## Ba9Cs2Se9 (space group I4/mmm)
r2SCAN results
energy of formation: -2.12 eV/atom

## Lu3Li3Te2O12 (space group P1)
HSE06 results
energy of formation: -2.33 eV/atom

## Cd3Sb2 (space group P-1)
r²SCAN+rVV10 results
energy of formation: -0.05 eV/atom
experimental value: Cd3Sb2 (phase not stated): formation enthalpy = -4 kcal/mol

## AlMnPt2 (space group I4/mmm)
PBE results
energy of formation: -0.69 eV/atom

## ordered Ba0.5Ca0.5CO3 (space group R-3c)
PBE0 results
energy of formation: -2.36 eV/atom

## L21 AlTiPd2
r2SCAN results
energy of formation: -0.78 eV/atom

## UAlSr2O6 (space group P21/c)
r2SCAN results
energy of formation: -3.42 eV/atom

## HgTi2B2F2 (space group P-3m1)
r²SCAN+rVV10 results
energy of formation: -1.79 eV/atom

## ThAc2O4Br2 (space group P-3m1)
r²SCAN+rVV10 results
energy of formation: -3.50 eV/atom

## Cd2Si7P7Te2 (space group P-3)
r²SCAN+rVV10 results
energy of formation: -0.22 eV/atom

## TcMnSr2O6 (space group P-3m1)
r²SCAN+U results
energy of formation: -2.48 eV/atom

## Hg2O (space group P3121)
r²SCAN+rVV10 results
energy of formation: -0.29 eV/atom